Computed values

Crystal	Case	Method	Distance from the Cl atom to its nearest neighbour, Si (charge -3) [Å]	Displacement of the Cl atom from the lattice site (charge -3) [Å]
sinoite (Si2ON2)	substitutional chlorine on the nitrogen site	DD-RSH-CAM	2.53	2.31